First-principles data

With HSE06 hybrid DFT, we obtain for Cs2RbGaBr4 in Imma a computed electronic band gap of 4.16 eV.
Calculations on CePuPt2As2 in P-3m1 with HSE06 hybrid DFT yield a computed electronic band gap of 0.00 eV.
With HSE06 hybrid DFT, we obtain for TlCuScS₃ in P2₁/m a computed electronic band gap of 0.00 eV.
Calculations on La₃Ir₂Cu₄ in C2/m with r2SCAN meta-GGA yield a computed electronic band gap of 0.00 eV.
With HSE06 hybrid DFT, we obtain for Sc₆IrO₁₂ in R3̄ a computed electronic band gap of 2.11 eV.
Calculations on V₄O₇F₅ in P1 with HSE06 hybrid DFT yield a computed electronic band gap of 2.58 eV.
Calculations on MnSbF₂ in R3̄m with HSE06 hybrid DFT yield a computed electronic band gap of 0.00 eV.
Calculations on CsKSnI4 in I4mm with HSE06 hybrid DFT yield a computed electronic band gap of 1.22 eV.
Calculations on orthorhombic LaFeO₃ with HSE06 hybrid DFT yield a computed electronic band gap of 3.65 eV.
Calculations on Fe2Ni8Cu in C2/m with r2SCAN meta-GGA yield a computed electronic band gap of 0.00 eV.
With r2SCAN meta-GGA, we obtain for W₂MnFe₃ in R3̄m a computed electronic band gap of 0.00 eV.
Calculations on Pd₃PtAs₈ in R3̄ with HSE06 hybrid DFT yield a computed electronic band gap of 0.00 eV.